Calculated properties

When Sr6Cu3P5 (#105) is calculated with r2SCAN+rVV10, the electron effective mass is 0.81 m_0.
When Hg2PdF4 (#71) is calculated with r2SCAN+rVV10, the electron effective mass is 2.50 m_0.
When NbS4 (#15) is calculated with r2SCAN+rVV10, the electron effective mass is 0.76 m_0.
When C32H28N4NiO8 (#2) is calculated with r2SCAN+rVV10, the electron effective mass is 3.10 m_0.
When Na4CuAuP2 (C2/m) is calculated with DFT (r2SCAN), the electron effective mass is 0.24 m_0.
We ran r2SCAN+U on MnSnGeO5 (C2/c) and found that its electron effective mass is 0.32 m_0.
We ran DFT (r2SCAN) on Ag2PdF7 (#15) and found that its electron effective mass is 4.70 m_0.
When ThGeO4 (I41/a) is calculated with DFT (r2SCAN), the electron effective mass is 0.76 m_0.
When Rb2As2P (#69) is calculated with r2SCAN+rVV10, the electron effective mass is 0.65 m_0.
When CsCuF4 (#140) is calculated with DFT (r2SCAN), the electron effective mass is 11.00 m_0.
When HgCdAsBr (#51) is calculated with r2SCAN+rVV10, the electron effective mass is 0.19 m_0.
When CaBiRuO6 (P-31c) is calculated with DFT (r2SCAN), the electron effective mass is 1.50 m_0.